At the r²SCAN level, SnIn₅Sb₂AsTe (P1, no. 1) shows a volume of 34.3 Å³ per atom.
According to GLLB-SC, Zn₄CdMgSe₆ (P3m1, no. 156) (ε_[11̄00] = -0.75%, uniaxial) has a hole conductivity effective mass (directional harmonic mean) of 0.466 m_0.
At the DFT-LDA level, InCo (Pm3̄m, no. 221) shows a net magnetic moment μ of 0.15 μB per atom.
At the PBEsol+DMFT level, NiHfSi₃ (P2/m, no. 10) (-0.8% equibiaxial strain in (100)) shows a largest long-lived d-shell local moment in the paramagnetic state of 0.021 Bohr magnetons, a largest instantaneous d-shell magnetic moment of 0.944 Bohr magnetons and a quasiparticle mass renormalisation of 1.018.
At the PET-OMat-S (machine-learned potential) level, NiCs₂IClBr₂ (Pm, no. 6) (same cell size and shape as Cs₂PtIClBr₂) shows a VRH shear modulus G of 4.18 GPa, an E_VRH of 10.38 GPa, a ν_VRH of 0.241, a longitudinal sound velocity vl (polycrystalline) of 1.900 km s⁻¹, a polycrystalline shear wave velocity of 1.110 km s⁻¹ and a θD from the mean sound velocity of 102.9 K.
According to r²SCAN, Co₇Rh (P6̄m2, no. 187) (-1.2% equibiaxial strain in (112̄0)) has an a-axis length of 5.013 Å, a lattice parameter c of 4.011 Å, a ρ_calc of 9.684 g/cm3, a mean distance to the closest neighbouring atom of 2.457 Å, a d_min(Rh–first shell) of 2.499 Å and a distance from rhodium to the furthest atom in its first coordination sphere of 2.554 Å.
According to HISS, C₁₂H₂₄N₂S₂ (P1̄, no. 2) has a calculated energy band gap of 3.38 eV.
According to PET-OMat-S (machine-learned potential), Fe2Co3Cu3 (P-4m2) has a bulk modulus B0 of 161 GPa.
According to r²SCAN, HfCaCl₆ (R3̄, no. 148) has a VRH shear modulus G of 13.32 GPa, an E_VRH of 32.46 GPa, an elastic stiffness coefficient c11 of 34.10 GPa, an elastic stiffness coefficient c12 of 5.12 GPa and an elastic stiffness coefficient c13 of 14.55 GPa.
At the DFT-LDA level, GaPtMg (I4mm, no. 107) shows a DOS near EF (about ±0.2 eV) of 0.273 states/eV per atom and an avg. Fermi velocity vF of 8.462 10⁵ m/s.
According to MACE-MPA-0 (machine-learned potential), CuNaSe (Cmme, no. 67) (remark: doubtful: it relaxed to a cell whose proportions differ from the given one's by over 8%; without LO-TO splitting) has an ω_max(Γ) of 302 cm^-1.
According to MGGAC, RbKCu2C4 (P-4m2) has an electron effective mass m* of 0.45 m_0.